Computed values

According to r²SCAN+rVV10, ScSnS2 (scandium tin sulfide) (R-3m, #166) has a bulk elastic modulus of 60 GPa. According to DFT-r2SCAN, NaC6 (Pmmm) has a bulk elastic modulus of 119 GPa. According to DFT-PBEsol, TlTaO3 (thallium tantalum oxide) (Pm-3m, #221) has a bulk elastic modulus of 206 GPa. At the DFT-r2SCAN level, Sr4Ti4O11 (strontium titanium oxide) (P4/mmm, #123) shows a bulk elastic modulus of 173 GPa. According to DFT-r2SCAN, Li2HfPt2Au (P4/mmm) has a bulk elastic modulus of 124 GPa. At the DFT-PBEsol level, the Hf-Nb-Sn compound HfNb2Sn (P4_2/mmc, #131) shows a bulk elastic modulus of 149 GPa. According to r²SCAN+rVV10, arsenopyrite-type OsAsS has a bulk elastic modulus of 176 GPa. According to r²SCAN+rVV10, Ca(IO3)2 (P2_1, #4) has a bulk elastic modulus of 30 GPa. At the r²SCAN+U level, NiPtRh2O6 (nickel platinum rhodium oxide) (R3, #146) shows a bulk elastic modulus of 230 GPa. According to DFT-r2SCAN, B9C2N9 (R3m, #160) has a bulk elastic modulus of 395 GPa. According to DFT-r2SCAN, CaAl2Si2-type BaMg2As2 (P-3m1, #164) has a bulk elastic modulus of 49 GPa. At the r²SCAN+rVV10 level, W3Si4O8S6 (P-62m) shows a bulk elastic modulus of 66 GPa. According to r²SCAN+rVV10, Mn2Ga2S5 (manganese gallium sulfide) (P-3m1, #164) has a bulk elastic modulus of 47 GPa. At the DFT-r2SCAN level, Na4Ag2O (P4/nmm) shows a bulk elastic modulus of 41 GPa. At the DFT-r2SCAN level, Ni3Ge2 (nickel germanide) (P-6m2, #187) shows a bulk elastic modulus of 175 GPa. At the DFT-r2SCAN level, Ga2AlN3 (gallium aluminum nitride) (P3m1, #156) shows a bulk elastic modulus of 202 GPa.